DFT results

At the r²SCAN level, Sc7Co2S2 (space group Imm2) shows an average volume per atom of 18.4 Å³ per atom.
At the HSE level, trigonal Na2ThF6 (space group P-31m) shows an average volume per atom of 15.9 Å³ per atom.